We ran RPBE on r²SCAN geometries on one impact of a neutral 50 eV Ar atom on Si(111), with one H on each top Si atom, after 5.2 exchanges per nm² of H for F (incident along the normal, aimed at a point 0.1 Å from the highest Si atom, on a line that passes 0.10 Å from H 1.5 Å above the top and 0.10 Å from Si at the top, slab at 0 K, at the moment of the greatest force on the projectile) (remark: not checked against measurements; one trajectory, not a mean) and found that its relative potential energy (reference: substrate at rest, projectile far from the surface) is 12.50 eV.
When one impact of a neutral 50 eV Ar atom on Mo(110), with half a layer of O in threefold hollows (2×1) (incident at 75° from the normal, on a line that passes 1.77 Å from O 1.1 Å above the top and 0.94 Å from O 1.1 Å above the top, slab at 0 K, at the moment of the greatest force on the projectile) is calculated with PBEsol on r²SCAN geometries (remark: not checked against measurements; one trajectory, not a mean), the relative potential energy (reference: substrate at rest, projectile far from the surface) is 4.56 eV.
When one impact of a neutral 25 eV Ne atom on structurally reorganized variant of NH$_{2}$- and NH-bearing amorphous Si$_{3}$N$_{4}$ (incident along the normal, aimed at a point 0.1 Å from the highest Si atom, on a line that passes 0.60 Å from H 0.7 Å above the top and 0.66 Å from N at the top, slab at 0 K, at the moment of the greatest force on the projectile) is calculated with RPBE on r²SCAN geometries (remark: not checked against measurements; one trajectory, not a mean; a learned potential made the glass), the relative potential energy (reference: substrate at rest, projectile far from the surface) is 8.84 eV.
We ran PBEsol on r²SCAN geometries on one impact of a neutral 25 eV Kr atom on fluorinated (-111)-oriented surface of monoclinic-phase HfO$_{2}$ with fluorine at 18.3 atoms per square nanometre (incident along the normal, aimed at a point 0.1 Å from the highest Hf atom, on a line that passes 0.54 Å from F 1.8 Å above the top and 0.10 Å from Hf at the top, slab at 0 K, at the moment of the greatest force on the projectile) (remark: not checked against measurements; one trajectory, not a mean) and found that its relative potential energy (reference: substrate at rest, projectile far from the surface) is 6.28 eV.
We ran RPBE on r²SCAN geometries on one impact of a neutral 25 eV Ar atom on α-cristobalite SiO2(101) with 4.9 single silanols per nm², after adding 2.5 HCl per nm² (incident along the normal, aimed at a point 0.1 Å from the highest Si atom, on a line that passes 1.16 Å from H 0.5 Å above the top and 0.81 Å from O 0.1 Å below the top, slab at 0 K, at the moment of the greatest force on the projectile) (remark: not checked against measurements; one trajectory, not a mean) and found that its relative potential energy (reference: substrate at rest, projectile far from the surface) is 7.48 eV.
We ran PBEsol on r²SCAN geometries on one impact of a neutral 5 eV H atom on monolayer of WSe2 (incident along the normal, aimed at a point 0.1 Å from the highest W atom, on a line that passes 1.84 Å from Se at the top and 1.87 Å from Se at the top, slab at 0 K, at the moment of the greatest force on the projectile) (remark: not checked against measurements; one trajectory, not a mean) and found that its relative potential energy (reference: substrate at rest, projectile far from the surface) is 4.76 eV.
When one impact of a neutral 50 eV Ar atom on bare Si0.5Ge0.5(100), with buckled dimers (p(2×2)) (incident along the normal, aimed at a point 0.1 Å from the highest Si atom, on a line that passes 0.10 Å from Si 0.9 Å below the top and 1.97 Å from Ge 3.1 Å below the top, slab at 0 K, at the moment of the greatest force on the projectile) is calculated with PBEsol on r²SCAN geometries (remark: not checked against measurements; one trajectory, not a mean), the relative potential energy (reference: substrate at rest, projectile far from the surface) is 22.77 eV.